First-principles data

Compound & Symmetry & Theory & Volume [Å³/atom] \\
\hline
CeCoAl intermetallic & C2/m & DFT-r2SCAN & 18.4 \\